crystal, method, interfacial energy [J/m²]
AuSb2/6H-SiC(000-1) interface, DFT-r2SCAN, 1.63
Ti2Ga3/CdSe(0001) interface, DFT-r2SCAN, 0.21
CoSn2/3C-SiC(110) interface, DFT-r2SCAN, 2.01
VNi2Ga on InGaAs2(110), DFT-r2SCAN, 0.81
YZn/ZnSe(110) interface, DFT-r2SCAN, -1.15
Yb3Ge5/4H-SiC(0001) interface, DFT-r2SCAN, 2.01
Hf3Si2/GaSb(110) interface, DFT-r2SCAN, 0.94
ScIn3/InGaAs2(001) interface, DFT-r2SCAN, 0.25
"MoSi2 on Si(001), with segregated Cl", DFT-r2SCAN, 1.63
VZn3 on AlGaAs2(110), DFT-r2SCAN, 0.98
Sb on GaP(110), DFT-r2SCAN, 0.63
ErGa2/Cd2SeTe(001) interface, DFT-r2SCAN, -0.24
PtTe2/6H-SiC(000-1) interface, DFT-r2SCAN, 0.85
ScPd/AlGaN2(000-1) interface, DFT-r2SCAN, 0.40
"TaSi2/Si(110) interface, with Ga segregation", DFT-r2SCAN, 1.54
Bi on GaN(000-1), DFT-r2SCAN, 1.35
TiSi/BeTe(110) interface, DFT-r2SCAN, 0.95
C49-TiSi2/Ge(110) interface, DFT-r2SCAN, 1.17
VSn2/GaN(10-10) interface, DFT-r2SCAN, 1.31
ScB2 on SiGe(110), DFT-r2SCAN, 1.00
Ag/Si(110) interface, DFT-r2SCAN, 0.92
NiSb on InP(001), DFT-r2SCAN, 0.87
"TiSi2/Si(111) interface, with Hf segregation", DFT-r2SCAN, 0.95
Ta2Co/InGaP2(001) interface, DFT-r2SCAN, 0.27
AuIn2/β-Ga2O3(001) interface, DFT-r2SCAN, 1.37
HfAl3/4H-SiC(0001) interface, DFT-r2SCAN, 1.84
ZrB2/6H-SiC(000-1) interface, DFT-r2SCAN, 1.42
Ta5Si3 on GaN(000-1), DFT-r2SCAN, 2.25
Rh on ZnS(001), DFT-r2SCAN, 0.95
"Zr2Si/Si(001) interface, with S segregation", DFT-r2SCAN, 0.41
In on InAlAs2(001), DFT-r2SCAN, 0.37
Cd/ZnO(000-1) interface, DFT-r2SCAN, 0.66